Calculated properties

r2SCAN+D3(BJ) gives Si2GeO6 (space group C222, No. 21) (remark: doubtful: it includes the strain energy of another functional's geometry) an enthalpy of mixing ΔH_mix from the P6222 end members SiO2 and GeO2 of 3.859 meV atom⁻¹.